Calculated properties

monoclinic C₁₃H₁₁CuNO₄ (space group Cc) was studied in r2SCAN+rVV10, where its m*_DOS (electrons) equals 17 m_0, its effective DOS Nc (T = 300 K) equals 1.7e+21 cm⁻³, its energy offset of the next same-spin conduction band equals 0.00 eV, its separation between the spin-up and spin-down conduction band minima equals 0.39 eV, its valence-band hole effective mass equals 42 m_0 and its DOS effective mass m*_DOS (holes) equals 11 m_0. rhombohedral LiNbCl₆ (space group R3̄) was studied in r2SCAN+rVV10, where its m*_DOS (electrons) equals 4.3 m_0, its effective DOS Nc (T = 300 K) equals 2.2e+20 cm⁻³, its splitting between the lowest and second-lowest conduction bands equals 0.13 eV, its valence-band hole effective mass equals 2.6 m_0, its DOS effective mass m*_DOS (holes) equals 6.2 m_0 and its valence band effective density of states Nv at 300 K equals 3.9e+20 cm⁻³. trigonal CsAu₃Se₂ (space group P3̄m1) was studied in r2SCAN+rVV10, where its m*_DOS (electrons) equals 0.73 m_0, its effective DOS Nc (T = 300 K) equals 1.6e+19 cm⁻³, its splitting between the lowest and second-lowest conduction bands equals 0.72 eV, its valence-band hole effective mass equals 0.59 m_0, its DOS effective mass m*_DOS (holes) equals 1.1 m_0 and its valence band effective density of states Nv at 300 K equals 2.8e+19 cm⁻³. tetragonal K₂BaSbF (space group P4/mmm) was studied in r2SCAN+rVV10, where its m*_DOS (electrons) equals 0.32 m_0, its effective DOS Nc (T = 300 K) equals 4.6e+18 cm⁻³, its splitting between the lowest and second-lowest conduction bands equals 0.79 eV, its valence-band hole effective mass equals 0.33 m_0, its DOS effective mass m*_DOS (holes) equals 0.80 m_0 and its valence band effective density of states Nv at 300 K equals 1.8e+19 cm⁻³. Within r2SCAN+rVV10, RbCuNpSe3 (space group Cmcm) is found to have a m*_DOS (electrons) of 5.4 m_0, an effective DOS Nc (T = 300 K) of 3.2e+20 cm⁻³, an energy offset of the next same-spin conduction band of 0.01 eV, a valence-band hole effective mass of 2.9 m_0, a DOS effective mass m*_DOS (holes) of 4.5 m_0 and a valence band effective density of states Nv at 300 K of 2.4e+20 cm⁻³. trigonal ZnNiMnF₆ (space group P3̄1c) was studied in r2SCAN+U, where its m*_DOS (electrons) equals 0.31 m_0, its effective DOS Nc (T = 300 K) equals 4.2e+18 cm⁻³, its energy offset of the next same-spin conduction band equals 0.56 eV, its separation between the spin-up and spin-down conduction band minima equals 0.37 eV, its valence-band hole effective mass equals 4.6 m_0 and its DOS effective mass m*_DOS (holes) equals 4.8 m_0. monoclinic V(CO₃)₂ (space group P2₁/c) was studied in r2SCAN+U, where its m*_DOS (electrons) equals 1.8 m_0, its effective DOS Nc (T = 300 K) equals 6.1e+19 cm⁻³, its energy offset of the next same-spin conduction band equals 0.00 eV, its separation between the spin-up and spin-down conduction band minima equals 0.70 eV, its valence-band hole effective mass equals 5.5 m_0 and its DOS effective mass m*_DOS (holes) equals 5.2 m_0. Within r2SCAN+U, Sr4NiO6 (space group R-3c) is found to have a m*_DOS (electrons) of 7.4 m_0, an effective DOS Nc (T = 300 K) of 5.1e+20 cm⁻³, a splitting between the lowest and second-lowest conduction bands of 0.00 eV, a valence-band hole effective mass of 6.1 m_0, a DOS effective mass m*_DOS (holes) of 11 m_0 and a valence band effective density of states Nv at 300 K of 9e+20 cm⁻³. Within DFT-r2SCAN, orthorhombic LiBaAgS₂ (space group Cmme) is found to have a m*_DOS (electrons) of 0.47 m_0, an effective DOS Nc (T = 300 K) of 8e+18 cm⁻³, a splitting between the lowest and second-lowest conduction bands of 0.38 eV, a valence-band hole effective mass of 0.75 m_0, a DOS effective mass m*_DOS (holes) of 1.6 m_0 and a valence band effective density of states Nv at 300 K of 5.1e+19 cm⁻³. Within r2SCAN+rVV10, Na2AcScTe4 (space group P2/m) is found to have a m*_DOS (electrons) of 1.1 m_0, an effective DOS Nc (T = 300 K) of 2.8e+19 cm⁻³, a splitting between the lowest and second-lowest conduction bands of 0.06 eV, a valence-band hole effective mass of 0.62 m_0, a DOS effective mass m*_DOS (holes) of 0.81 m_0 and a valence band effective density of states Nv at 300 K of 1.8e+19 cm⁻³. klebelsbergite (Sb₄O₄(SO₄)(OH)₂) was studied in DFT-r2SCAN, where its m*_DOS (electrons) equals 1.1 m_0, its effective DOS Nc (T = 300 K) equals 2.9e+19 cm⁻³, its splitting between the lowest and second-lowest conduction bands equals 0.06 eV, its valence-band hole effective mass equals 2.4 m_0, its DOS effective mass m*_DOS (holes) equals 3.3 m_0 and its valence band effective density of states Nv at 300 K equals 1.5e+20 cm⁻³. Within r2SCAN+rVV10, tetragonal CaBi₃O₄Br₃ (space group I4mm) is found to have a m*_DOS (electrons) of 0.42 m_0, an effective DOS Nc (T = 300 K) of 6.8e+18 cm⁻³, a splitting between the lowest and second-lowest conduction bands of 0.66 eV, a valence-band hole effective mass of 5.0 m_0, a DOS effective mass m*_DOS (holes) of 12 m_0 and a valence band effective density of states Nv at 300 K of 1.1e+21 cm⁻³. triclinic C₈H₂₂CeCl₃O₃ (space group P1̄) was studied in r2SCAN+rVV10, where its m*_DOS (electrons) equals 17 m_0, its effective DOS Nc (T = 300 K) equals 1.8e+21 cm⁻³, its energy offset of the next same-spin conduction band equals 0.00 eV, its separation between the spin-up and spin-down conduction band minima equals 0.82 eV, its DOS effective mass m*_DOS (holes) equals 13 m_0 and its valence band effective density of states Nv at 300 K equals 1.1e+21 cm⁻³. Within r2SCAN+rVV10, rhombohedral Cs₆SnCl₈ (space group R3̄) is found to have a m*_DOS (electrons) of 5.7 m_0, an effective DOS Nc (T = 300 K) of 3.4e+20 cm⁻³, a splitting between the lowest and second-lowest conduction bands of 0.03 eV, a valence-band hole effective mass of 25 m_0, a DOS effective mass m*_DOS (holes) of 11 m_0 and a valence band effective density of states Nv at 300 K of 9.7e+20 cm⁻³. triclinic Sr₅Mo₂P₇ (space group P1̄) was studied in r2SCAN+rVV10, where its m*_DOS (electrons) equals 1.6 m_0, its effective DOS Nc (T = 300 K) equals 5e+19 cm⁻³, its splitting between the lowest and second-lowest conduction bands equals 0.12 eV, its valence-band hole effective mass equals 2.5 m_0, its DOS effective mass m*_DOS (holes) equals 2.4 m_0 and its valence band effective density of states Nv at 300 K equals 9.3e+19 cm⁻³. Within r2SCAN+U, triclinic Ca₂NiTe₄O₁₀Cl₂ (space group P1̄) is found to have a m*_DOS (electrons) of 1.9 m_0, an effective DOS Nc (T = 300 K) of 6.5e+19 cm⁻³, an energy offset of the next same-spin conduction band of 0.27 eV, a separation between the spin-up and spin-down conduction band minima of 0.20 eV, a valence-band hole effective mass of 5.9 m_0 and a DOS effective mass m*_DOS (holes) of 5.7 m_0. monoclinic CsGeVI₆ (space group C2) was studied in r2SCAN+U+rVV10, where its m*_DOS (electrons) equals 6.9 m_0, its effective DOS Nc (T = 300 K) equals 4.5e+20 cm⁻³, its energy offset of the next same-spin conduction band equals 1.26 eV, its separation between the spin-up and spin-down conduction band minima equals 1.62 eV, its valence-band hole effective mass equals 1.9 m_0 and its DOS effective mass m*_DOS (holes) equals 2.1 m_0. Within DFT-r2SCAN, Pa(SO4)2Br (space group P-3m1) is found to have a m*_DOS (electrons) of 7.0 m_0, an effective DOS Nc (T = 300 K) of 4.7e+20 cm⁻³, a splitting between the lowest and second-lowest conduction bands of 0.05 eV, a valence-band hole effective mass of 10 m_0, a DOS effective mass m*_DOS (holes) of 19 m_0 and a valence band effective density of states Nv at 300 K of 2e+21 cm⁻³. Within r2SCAN+rVV10, RbMnScSe3 (space group Cmcm) is found to have a m*_DOS (electrons) of 3.3 m_0, an effective DOS Nc (T = 300 K) of 1.5e+20 cm⁻³, an energy offset of the next same-spin conduction band of 0.05 eV, a valence-band hole effective mass of 2.5 m_0, a DOS effective mass m*_DOS (holes) of 5.6 m_0 and a valence band effective density of states Nv at 300 K of 3.3e+20 cm⁻³. monoclinic K₃Na(SeO₄)₂ was studied in DFT-r2SCAN, where its m*_DOS (electrons) equals 0.58 m_0, its effective DOS Nc (T = 300 K) equals 1.1e+19 cm⁻³, its splitting between the lowest and second-lowest conduction bands equals 0.38 eV, its valence-band hole effective mass equals 14 m_0, its DOS effective mass m*_DOS (holes) equals 20 m_0 and its valence band effective density of states Nv at 300 K equals 2.3e+21 cm⁻³. monoclinic Rb₂UO₂Se₂ (space group C2/m) was studied in r2SCAN+rVV10, where its m*_DOS (electrons) equals 25 m_0, its effective DOS Nc (T = 300 K) equals 3.1e+21 cm⁻³, its splitting between the lowest and second-lowest conduction bands equals 0.00 eV, its valence-band hole effective mass equals 4.1 m_0, its DOS effective mass m*_DOS (holes) equals 7.6 m_0 and its valence band effective density of states Nv at 300 K equals 5.2e+20 cm⁻³. Within DFT-r2SCAN, orthorhombic RbNa₂BO₃ (space group Pmmn) is found to have a m*_DOS (electrons) of 0.47 m_0, an effective DOS Nc (T = 300 K) of 8.1e+18 cm⁻³, a splitting between the lowest and second-lowest conduction bands of 2.59 eV, a valence-band hole effective mass of 2.8 m_0, a DOS effective mass m*_DOS (holes) of 3.5 m_0 and a valence band effective density of states Nv at 300 K of 1.6e+20 cm⁻³. monoclinic CsAcPtO₃ (space group C2/m) was studied in DFT-r2SCAN, where its m*_DOS (electrons) equals 1.8 m_0, its effective DOS Nc (T = 300 K) equals 5.9e+19 cm⁻³, its splitting between the lowest and second-lowest conduction bands equals 0.11 eV, its valence-band hole effective mass equals 2.6 m_0, its DOS effective mass m*_DOS (holes) equals 6.2 m_0 and its valence band effective density of states Nv at 300 K equals 3.9e+20 cm⁻³. Within DFT-r2SCAN, orthorhombic Rb₂Pd₃ZrS₆ (space group Fmmm) is found to have a m*_DOS (electrons) of 1.2 m_0, an effective DOS Nc (T = 300 K) of 3.3e+19 cm⁻³, a splitting between the lowest and second-lowest conduction bands of 0.14 eV, a valence-band hole effective mass of 2.2 m_0, a DOS effective mass m*_DOS (holes) of 5.6 m_0 and a valence band effective density of states Nv at 300 K of 3.3e+20 cm⁻³. CdCoIO6 (space group P312) was studied in DFT-r2SCAN, where its m*_DOS (electrons) equals 0.47 m_0, its effective DOS Nc (T = 300 K) equals 8.1e+18 cm⁻³, its splitting between the lowest and second-lowest conduction bands equals 1.03 eV, its valence-band hole effective mass equals 12 m_0, its DOS effective mass m*_DOS (holes) equals 22 m_0 and its valence band effective density of states Nv at 300 K equals 2.5e+21 cm⁻³. monoclinic K₃VO(CO₃)(O₂)₂ (space group Cm) was studied in DFT-r2SCAN, where its m*_DOS (electrons) equals 11 m_0, its effective DOS Nc (T = 300 K) equals 8.9e+20 cm⁻³, its splitting between the lowest and second-lowest conduction bands equals 0.25 eV, its valence-band hole effective mass equals 34 m_0, its DOS effective mass m*_DOS (holes) equals 20 m_0 and its valence band effective density of states Nv at 300 K equals 2.2e+21 cm⁻³. Within r2SCAN+rVV10, RbAgCdSe2 (space group Cmme) is found to have a m*_DOS (electrons) of 0.28 m_0, an effective DOS Nc (T = 300 K) of 3.7e+18 cm⁻³, a splitting between the lowest and second-lowest conduction bands of 0.78 eV, a valence-band hole effective mass of 0.83 m_0, a DOS effective mass m*_DOS (holes) of 0.99 m_0 and a valence band effective density of states Nv at 300 K of 2.5e+19 cm⁻³. Within DFT-r2SCAN, orthorhombic NaAgZnCl₄ (space group Imma) is found to have a m*_DOS (electrons) of 0.36 m_0, an effective DOS Nc (T = 300 K) of 5.4e+18 cm⁻³, a splitting between the lowest and second-lowest conduction bands of 0.99 eV, a valence-band hole effective mass of 2.5 m_0, a DOS effective mass m*_DOS (holes) of 3.7 m_0 and a valence band effective density of states Nv at 300 K of 1.8e+20 cm⁻³. Within r2SCAN+U+rVV10, Na2MnBr6 (space group P21/c) is found to have a m*_DOS (electrons) of 1.8 m_0, an effective DOS Nc (T = 300 K) of 6.1e+19 cm⁻³, an energy offset of the next same-spin conduction band of 0.00 eV, a separation between the spin-up and spin-down conduction band minima of 2.35 eV, a valence-band hole effective mass of 2.7 m_0 and a DOS effective mass m*_DOS (holes) of 2.6 m_0. Within r2SCAN+rVV10, C14H13N3O3 (space group Cc) is found to have a m*_DOS (electrons) of 7.8 m_0, an effective DOS Nc (T = 300 K) of 5.5e+20 cm⁻³, a splitting between the lowest and second-lowest conduction bands of 0.00 eV, a valence-band hole effective mass of 9.9 m_0, a DOS effective mass m*_DOS (holes) of 9.0 m_0 and a valence band effective density of states Nv at 300 K of 6.8e+20 cm⁻³. CaBi2O4 (space group Cm) was studied in DFT-r2SCAN, where its m*_DOS (electrons) equals 3.6 m_0, its effective DOS Nc (T = 300 K) equals 1.7e+20 cm⁻³, its splitting between the lowest and second-lowest conduction bands equals 0.14 eV, its valence-band hole effective mass equals 3.0 m_0, its DOS effective mass m*_DOS (holes) equals 6.1 m_0 and its valence band effective density of states Nv at 300 K equals 3.8e+20 cm⁻³. Within DFT-r2SCAN, orthorhombic TlZnInF₆ (space group Imma) is found to have a m*_DOS (electrons) of 2.3 m_0, an effective DOS Nc (T = 300 K) of 8.6e+19 cm⁻³, a splitting between the lowest and second-lowest conduction bands of 0.09 eV, a valence-band hole effective mass of 1.8 m_0, a DOS effective mass m*_DOS (holes) of 2.1 m_0 and a valence band effective density of states Nv at 300 K of 7.8e+19 cm⁻³.